r²SCAN+rVV10 gives Fr2La6N2Te7 (C2/m) a shortest La–N distance of 2.27 Å, a shortest La–Te distance of 3.20 Å and a shortest Fr–Te distance of 3.97 Å.